Simulation summary

formula & space group & system & method & result \\
\hline
monoclinic FeCo$_{3}$Ni$_{2}$ & C2/m & (100)-oriented surface, 10.4 Å thick & PBEsol & mean NN distance 2.416 Å; slab thickness d between the centres of the outermost atoms 8.617 Å; min. internuclear distance 2.400 Å \\
tetragonal Co$_{2}$NiAg & I4/mmm & (100)-oriented surface, 5.4 Å thick & PBEsol & mean NN distance 2.491 Å; slab thickness d between the centres of the outermost atoms 3.938 Å; min. internuclear distance 2.437 Å \\
trigonal Rb$_{2}$LiRhBr$_{6}$ & P$\bar{3}$m1 & (10$\bar{1}$0)-oriented surface, 6.3 Å thick & HSE06 & mean NN distance 2.703 Å; slab thickness d between the centres of the outermost atoms 3.948 Å; min. internuclear distance 2.496 Å \\
ZrTi2Sn2S10 & C2/m & sheet, 1 layer & r2SCAN+D3(BJ) & mean NN distance 2.462 Å; height difference Δz between the highest and lowest atoms 3.056 Å; unit-cell parameter a 3.570 Å; b lattice parameter 31.18 Å \\